K$_3$In$_2$Te$_4$ (Pnnm), (121) surface by r²SCAN -> E$_{vac}$ − E$_F$ 4.42 eV
ScMo$_2$O$_6$ (P4$_2$/mnm), (110) surface by r²SCAN -> E$_{vac}$ − E$_F$ 4.53 eV
LiGdZn2Ge2 (P63/mmc), (0001) surface by r²SCAN -> E$_{vac}$ − E$_F$ 3.47 eV
Ni2Pd (I4/mmm), (101) surface by r²SCAN -> E$_{vac}$ − E$_F$ 4.46 eV